{"compound": "atomic oxygen adsorbed on molybdenum (321) with CO preadsorbed at 9.0 per nm²", "system": "slab cell with a surface area of 1.11 nm²", "method": "rev-vdW-DF2", "remark": "the layer rearranges into a higher form than its reference, and a lower one may exist; the layer has a lower arrangement that the search missed; the search may have missed a lower arrangement of the layer", "shortest bond from adsorbate O to surface Mo [Å]": 1.96}